formula  symmetry  case  method  remark  result
NbSi2  P6222  Be migration by the vacancy mechanism, on Si's site, paired with a vacancy of Si, rich limits set by the pure elements or spontaneous vacancies, ignoring other compounds  optB86b-vdW on r2SCAN geometries  the same calculation in r2SCAN missed its lab check; diffusion in real samples may be far faster  activation energy of diffusion with equilibrium vacancies, Nb-rich 2.52 eV; activation energy of diffusion with equilibrium vacancies, Si-rich 3.32 eV
reaction MoH2Cp2* → MoH2(cyclo[CCHCHCHCH])(Cp)* + H* on Mo(110) precovered with 10.3 CO per nm²  -  1.75 nm² cell  rev-vdW-DF2  the barrier may be far too high, as the path may not begin at the reactant's lowest pose  breaking C-H bond distance at the TS 1.44 Å; absolute value of the transition-state imaginary frequency, frozen slab 928 cm⁻¹; total net Bader charge of the adsorbed species in the TS geometry -0.29 e; ΔE_ZPE‡ for the forward reaction -0.15 eV
bare monoclinic ZrO2(001)  -  etch step CH2F2(g) → CH2F (on 1 O and 1 Zr) + F (on 2 Zr), with the surface's Zr-O parted (CH2F2 breaking its C-F bond), 1.07 nm² cell  transition-state theory on ωB97M-V//r2SCAN+rVV10  not checked against measurements; the surface is metastable, as it has a lower form  lg(r/s⁻¹) per free surface site at 250 °C, starting from the gas at a pressure of 1 Torr -3.2; lg(r/s⁻¹) per free surface site at 600 °C, starting from the gas at a pressure of 1 Torr -1.1; log10 of the rate constant (s⁻¹) from the adsorbed state at 25 °C -7.8; log10 of the rate constant (s⁻¹) from the adsorbed state at 250 °C 0.8; log10 of the rate constant (s⁻¹) from the adsorbed state at 600 °C 5.5
amorphous In-Zn-O with In:Zn = 1:5  -  In atom (bonded to 5 O at 2.09 to 2.22 Å), defect-free, quenched sample 3  r²SCAN  such values missed their lab check, which had only other elements; a learned potential made the glass  ¹¹⁵In NQCC (C_Q) 148 MHz; EFG asymmetry parameter η 0.42